aniline adsorbed on bare β-Mo2N(001), molecular adsorption, coverage 0.69 nm⁻²; r²SCAN+rVV10 (remark: the surface is metastable, as it has a lower form); shortest bond from adsorbate C to surface Mo: 2.24 Å; largest change in C-C bond length on adsorption: 0.105 Å